Simulation summary

formula; case; functional; remark; result
reaction Rh(cyclo[CH2CH2CHCHCH2CHCHCH])(Cp)* → Rh(Cp)* + cyclo[CH2CH2CHCHCH2CHCHCH]* on Rh(211); -; harmonic transition-state theory on RPBE//rev-vdW-DF2; an adsorbate's ring lies on the surface, and has nearly left its metal; "log10 of the forward rate constant in s⁻¹ (200 °C) 11.8; log10 of the forward rate constant in s⁻¹ (300 °C) 12.1; log10 of the forward rate constant in s⁻¹ (400 °C) 12.3; log10 of the backward rate constant in s⁻¹ (300 °C, per site at unit coverages) 3.4"
reaction Al(C2H5)2(EtCp)* → Al(C2H5)(EtCp)* + C2H5* on Al-terminated Ni2Al3(10-11); -; harmonic transition-state theory on rev-vdW-DF2; "this method missed its lab check on barriers; an adsorbate's ring lies on the surface, and has nearly left its metal"; "log10 of the forward rate constant in s⁻¹ (200 °C) 4.5; log10 of the forward rate constant in s⁻¹ (300 °C) 5.8; log10 of the forward rate constant in s⁻¹ (400 °C) 6.7; log10 of the backward rate constant in s⁻¹ (300 °C, per site at unit coverages) 1.4"
reaction Ru(dmpd)2* → Ru(CH3C(CH)CHC(CH2)CH3)(dmpd)* + H* on Ru(10-15) precovered with 11.8 H per nm²; 1.69 nm² cell, dmpd: 2,4-dimethylpentadienyl; harmonic transition-state theory on RPBE//rev-vdW-DF2; "an adsorbed state may be short-lived; may be too fast, as any rise to the separated fragments isn't counted; the reactant is unbound in this method, so this means little"; "log10 of the forward rate constant in s⁻¹ (200 °C) 13.0; log10 of the forward rate constant in s⁻¹ (300 °C) 13.0; log10 of the forward rate constant in s⁻¹ (400 °C) 13.0"
surface reaction cyclo[C(CH₂)CHCHCHCH](ads) → cyclo[C(CH)CHCHCHCH](ads) + H(ads) on HfN(100) with mixed Hf/N termination; -; harmonic transition-state theory on optB88-vdW//rev-vdW-DF2; the same calculation in rev-vdW-DF2 missed its lab check on barriers; "log10 of the forward rate constant in s⁻¹ (200 °C) -4.8; log10 of the forward rate constant in s⁻¹ (300 °C) -1.8; log10 of the forward rate constant in s⁻¹ (400 °C) 0.3; log10 of the backward rate constant in s⁻¹ (300 °C, per site at unit coverages) 4.4; log10 of the reaction probability per collision from the gas (300 °C) 0.0"
surface reaction CHC(CF₃)O* + O* ⟶ CC(CF₃)O* + OH* on the Ir(100) slab; -; harmonic transition-state theory on rev-vdW-DF2; this method missed its lab check on barriers; "log10 of the forward rate constant in s⁻¹ (200 °C, per site at unit coverages) 6.7; log10 of the forward rate constant in s⁻¹ (300 °C, per site at unit coverages) 7.7; log10 of the forward rate constant in s⁻¹ (400 °C, per site at unit coverages) 8.5; log10 of the backward rate constant in s⁻¹ (300 °C, per site at unit coverages) 9.2"
surface reaction MoHF₄* + H* ⟶ MoF₄* + H₂* on the Mo(110) slab; -; harmonic transition-state theory on rev-vdW-DF2; "this method missed its lab check on barriers; only an estimate, as no saddle converged"; "log10 of the forward rate constant in s⁻¹ (200 °C, per site at unit coverages) 7.3; log10 of the forward rate constant in s⁻¹ (300 °C, per site at unit coverages) 8.3; log10 of the forward rate constant in s⁻¹ (400 °C, per site at unit coverages) 9.0; log10 of the backward rate constant in s⁻¹ (300 °C, per site at unit coverages) 11.9"
COOH* splitting into CO* and OH* on the (110) facet of D0₂₃-ZrAl₃, Al-terminated; -; harmonic transition-state theory on RPBE//rev-vdW-DF2; -; "log10 of the forward rate constant in s⁻¹ (200 °C) 2.3; log10 of the forward rate constant in s⁻¹ (300 °C) 4.2; log10 of the forward rate constant in s⁻¹ (400 °C) 5.5; log10 of the backward rate constant in s⁻¹ (300 °C, per site at unit coverages) -3.4"
the reaction CH3CH(CH2)NCHCNC(CH3)CH3* → CH3CH(CH)NCHCNC(CH3)CH3* + H* on Co/Si-terminated CoSi2(110); -; harmonic transition-state theory on r²SCAN+rVV10//rev-vdW-DF2; the same calculation in rev-vdW-DF2 missed its lab check on barriers; "log10 of the forward rate constant in s⁻¹ (200 °C) 9.4; log10 of the forward rate constant in s⁻¹ (300 °C) 10.1; log10 of the forward rate constant in s⁻¹ (400 °C) 10.5; log10 of the backward rate constant in s⁻¹ (300 °C, per site at unit coverages) 9.1"
reaction Ni(CH2CHCH2)(Cp)* → Ni(Cp)* + CH2CHCH2* on Ni/Si-terminated NiSi(111) precovered with 3.5 CH3 per nm²; 1.16 nm² cell; harmonic transition-state theory on RPBE//rev-vdW-DF2; "the layer rearranges into a higher form than its reference, and a lower one may exist; DFT didn't follow the whole path; may be too fast, as any rise to the separated fragments isn't counted; the reactant is unbound in this method, so this means little"; "log10 of the forward rate constant in s⁻¹ (200 °C) 7.8; log10 of the forward rate constant in s⁻¹ (300 °C) 8.8; log10 of the forward rate constant in s⁻¹ (400 °C) 9.5"